First-principles data

| compound | symmetry | system | theory | surface energy [J/m^2] |
|---|---|---|---|---|
| TlFeO3 | Pnma | (140) surface plane | r2SCAN+U | 1.10 |
| TlSeS | C2/c | (11-1) surface plane | r2SCAN+rVV10 | 0.28 |